First-principles data

At the r²SCAN+rVV10 with HSE06 band edges level, Ta2Se3(10-1) on top of calcium oxide (100) (remark: this method failed a lab check: a barrier's change between two metals on one substrate) shows an n-type SBH of 3.98 eV and a p-type SBH of 1.33 eV.
At the r²SCAN with HSE06 band edges level, InGaAs2(001) contacted by tungsten disilicide (remark: this method failed a lab check: a barrier's change between two contacts on one III–V crystal; this method failed a lab check: a barrier's change between two nitrides or other such compounds on Si or Ge) shows an n-type SBH of -0.0250 eV and a p-type SBH of 0.544 eV.
At the r²SCAN+rVV10 with HSE06 band edges level, niobium arsenide (001) on top of molybdenum trioxide (100) (remark: this method failed a lab check: a barrier's change between two metals on one substrate) shows an n-type SBH of 0.161 eV and a p-type SBH of 3.04 eV.
At the r²SCAN with HSE06 band edges level, ErSi on InP(001) (remark: this method failed a lab check: a barrier's change between two contacts on one III–V crystal; this method failed a lab check: a barrier's change between two nitrides or other such compounds on Si or Ge; 4f levels left out) shows an n-type SBH of 0.157 eV and a p-type SBH of 1.18 eV.
At the r²SCAN+rVV10 with HSE06 band edges level, antimony(0001) on top of magnesium bromide (0001) (remark: this method failed a lab check: a barrier's change between two metals on one substrate) shows an n-type SBH of 1.71 eV and a p-type SBH of 3.75 eV.
According to r²SCAN+rVV10 with HSE06 band edges, molybdenum disilicide (001) on top of strontium stannate (001) (remark: this method failed a lab check: a barrier's change between two metals on one substrate) has an n-type SBH of 0.121 eV and a p-type SBH of 3.45 eV.
At the r²SCAN+rVV10 with HSE06 band edges level, tantalum hemicarbide (01-11) on top of barium stannate (100) (remark: this method failed a lab check: a barrier's change between two metals on one substrate) shows an n-type SBH of -1.09 eV and a p-type SBH of 3.67 eV.
According to r²SCAN+rVV10 with HSE06 band edges, aluminum(100) on top of barium hexafluorogermanate (10-10), coincidence cell 4 (remark: this method failed a lab check: a barrier's change between two metals on one substrate) has an n-type SBH of 1.64 eV and a p-type SBH of 6.91 eV.
According to r²SCAN+rVV10 with HSE06 band edges, molybdenum monocarbide (10-10) on top of zinc antimonate (100) (remark: this method failed a lab check: a barrier's change between two metals on one substrate) has an n-type SBH of -0.270 eV and a p-type SBH of 3.08 eV.
At the r²SCAN+rVV10 with HSE06 band edges level, TbMg(110) on top of lutetium pyrosilicate (110) (remark: this method failed a lab check: a barrier's change between two metals on one substrate; 4f levels left out) shows an n-type SBH of 1.41 eV and a p-type SBH of 5.32 eV.
At the r²SCAN+rVV10 with HSE06 band edges level, titanium(10-11) on top of AlGaAs2(100) [zincblende (110)] (remark: this method failed a lab check: a barrier's change between two metals on one substrate) shows an n-type SBH of 0.712 eV and a p-type SBH of 1.04 eV.
According to r²SCAN+rVV10 with HSE06 band edges, iridium(110) on top of rhombohedral lanthanum aluminate (10-14) (remark: this method failed a lab check: a barrier's change between two metals on one substrate) has an n-type SBH of 2.28 eV and a p-type SBH of 2.97 eV.
According to r²SCAN with HSE06 band edges, AlGaAs2(001) contacted by terbium (remark: this method failed a lab check: a barrier's change between two contacts on one III–V crystal; this method failed a lab check: a barrier's change between two nitrides or other such compounds on Si or Ge; 4f levels left out) has an n-type SBH of 0.364 eV and a p-type SBH of 1.37 eV.
At the r²SCAN+rVV10 with HSE06 band edges level, Y2BiO2(001) on top of barium stannate (100) (remark: this method failed a lab check: a barrier's change between two metals on one substrate) shows an n-type SBH of -1.40 eV and a p-type SBH of 3.98 eV.
According to r²SCAN+rVV10 with HSE06 band edges, the zirconium(0001)/YLF(112) (scheelite structure) interface has an n-type SBH of 3.19 eV.
According to r²SCAN+rVV10 with HSE06 band edges, I4/mmm In(101) on Fm-3m CaS(100) (remark: this method failed a lab check: a barrier's change between two metals on one substrate) has an n-type SBH of 1.09 eV and a p-type SBH of 2.30 eV.
At the r²SCAN with HSE06 band edges level, germanium(001) contacted by zirconium nitride (remark: this method failed a lab check: a barrier's change between two nitrides or other such compounds on Si or Ge) shows an n-type SBH of 0.698 eV and a p-type SBH of -0.0449 eV.
At the r²SCAN+rVV10 with HSE06 band edges level, Pm-3m LaSn3(100) on R-3m AgInO2(01-12) (remark: this method failed a lab check: a barrier's change between two metals on one substrate) shows an n-type SBH of -0.197 eV and a p-type SBH of 1.81 eV.
At the r²SCAN+rVV10 with HSE06 band edges level, P6222 NbSi2(10-10) on F-43m BeS(110) (remark: this method failed a lab check: a barrier's change between two metals on one substrate) shows an n-type SBH of 1.64 eV and a p-type SBH of 2.44 eV.
At the r²SCAN+rVV10 with HSE06 band edges level, Ag3Sn(001) on top of hexagonal boron nitride (0001) (remark: this method failed a lab check: a barrier's change between two metals on one substrate) shows an n-type SBH of 2.77 eV and a p-type SBH of 2.75 eV.
According to r²SCAN+rVV10 with HSE06 band edges, 1L-GaS in contact with zirconium carbide (100) (remark: this method failed a lab check: a barrier's change between two contacts, against spectra) has an n-type SBH of 0.439 eV and a p-type SBH of 2.84 eV.
At the r²SCAN+rVV10 with HSE06 band edges level, AuZn(100) on top of magnesium oxide (100) (remark: this method failed a lab check: a barrier's change between two metals on one substrate) shows an n-type SBH of 2.86 eV and a p-type SBH of 3.84 eV.
At the r²SCAN+rVV10 with HSE06 band edges level, niobium diselenide (0001) on top of tin dioxide (101) (remark: this method failed a lab check: a barrier's change between two metals on one substrate) shows an n-type SBH of 0.473 eV and a p-type SBH of 2.38 eV.
In the lab, Cd on Si shows a Schottky barrier for electrons of 0.78 eV (n-type Si, electrochemically deposited polycrystalline metal, I-V). At the r²SCAN with HSE06 band edges level, Cd on Si(110) shows an n-type SBH of 0.695 eV and a p-type SBH of 0.424 eV.
At the r²SCAN+rVV10 with HSE06 band edges level, 1L-PdSe2 in contact with Nb2CS2 (remark: this method failed a lab check: a barrier's change between two contacts, against spectra) shows an n-type SBH of 1.73 eV and a p-type SBH of 0.511 eV.
Experimentally, Cu on ZnS has a Schottky barrier for electrons of 1.75 eV (298 K, vacuum-cleaved surface, photoresponse). According to r²SCAN+rVV10 with HSE06 band edges, copper(100) on top of cubic zinc sulfide (100) (remark: this method failed a lab check: a barrier's change between two metals on one substrate) has an n-type SBH of 1.95 eV and a p-type SBH of 1.46 eV.
According to r²SCAN+rVV10 with HSE06 band edges, Fm-3m Pt(110) on P212121 Ag2GeO3(001) (remark: this method failed a lab check: a barrier's change between two metals on one substrate) has an n-type SBH of 0.422 eV and a p-type SBH of 0.817 eV.
At the r²SCAN+rVV10 with HSE06 band edges level, dizirconium silicide (101) on top of titanium dioxide (110) (P42/mnm) (remark: this method failed a lab check: a barrier's change between two metals on one substrate) shows an n-type SBH of 0.386 eV and a p-type SBH of 2.99 eV.
At the r²SCAN+rVV10 with HSE06 band edges level, nickel nitride (10-11) on top of indium nitride (10-10) (remark: this method failed a lab check: a barrier's change between two metals on one substrate) shows an n-type SBH of -0.509 eV and a p-type SBH of 1.19 eV.
At the r²SCAN+rVV10 with HSE06 band edges level, Ir4Si5(001) on top of hexagonal gallium nitride (10-10) (remark: this method failed a lab check: a barrier's change between two metals on one substrate) shows an n-type SBH of 0.967 eV and a p-type SBH of 2.23 eV.
At the r²SCAN+rVV10 with HSE06 band edges level, 1L-SnO in contact with zirconium nitride (100) (remark: this method failed a lab check: a barrier's change between two contacts, against spectra) shows an n-type SBH of 1.05 eV and a p-type SBH of 2.94 eV.
According to r²SCAN+rVV10 with HSE06 band edges, gold(111) on top of calcium molybdate (112) (remark: this method failed a lab check: a barrier's change between two metals on one substrate) has an n-type SBH of 1.35 eV and a p-type SBH of 3.47 eV.